## monoclinic HfMoO5 (Pm)
PBE results
atomic volume: 14 A^3/atom

## BN (P63/mmc)
PBE results
remark: doubtful: it includes the strain energy of another functional's geometry
E − EWZ: 1749 meV per atom

## SrPbF4 (P4/nmm)
optB88-vdW results
average electron effective mass: 0.62 m0

## α-Ga2O3, +0.75% uniaxial strain along [1-100]
HSE06@PBE results
calculated minimum direct band gap: 4.549 eV
experiment: unstrained Ga2O3 (α (corundum), R-3c): smallest direct gap 5.3 eV